First-principles data

r²SCAN gives a freestanding 0.68-nm-thick (112)-oriented thin film of tetragonal AsNb [I4$_1$md] (thickness: 6 atomic layers, termination: asymmetric (Nb on top), adsorbate: O (ordered, top side only), coverage: 3.2 atoms/nm²) (remark: magnetic here, unlike the bulk, perhaps spuriously) an adsorption height of O relative to the highest film atom of 1.23 Å and a d$_{min}$(O_ads–Nb) of 1.93 Å.